First-principles data

At the PET-OMat-S (machine-learned potential) level, an AuRbSe3U(1 1 0) slab (Cmcm, no. 63) (slab thickness = 4.0 Å) shows a surface energy of 0.47 J/m². According to MS-B86bl, SSb2Te2 (Pm, no. 6) (remark: doubtful: the gap is so narrow that the bands may be crossed or inverted) has a theoretical smallest direct gap of 0.252 eV.